Simulation summary

* CsBiO2 (C2/c), electrons: r2SCAN+SOC highest power factor over relaxation time (with a coefficient of at least 100 microvolt per K, 300 K) 9.8 ×10¹⁰ W/(m K² s)
* ZnBe2Te3 (Cc), electrons: HSE06+SOC highest power factor over relaxation time (300 K) 13 ×10¹⁰ W/(m K² s), highest power factor over relaxation time (600 K) 34 ×10¹⁰ W/(m K² s), highest power factor over relaxation time (900 K) 67 ×10¹⁰ W/(m K² s)
* Ge4Se3S (Pmn21), holes: HSE06+SOC highest power factor over relaxation time (300 K) 17 ×10¹⁰ W/(m K² s), highest power factor over relaxation time (600 K) 54 ×10¹⁰ W/(m K² s), highest power factor over relaxation time (900 K) 94 ×10¹⁰ W/(m K² s)
* layered double perovskite CdCs₄Sb₂Cl₁₂, n-type carriers: r2SCAN+SOC highest power factor over relaxation time (300 K) 8.3 ×10¹⁰ W/(m K² s), highest power factor over relaxation time (600 K) 15 ×10¹⁰ W/(m K² s), highest power factor over relaxation time (900 K) 16 ×10¹⁰ W/(m K² s)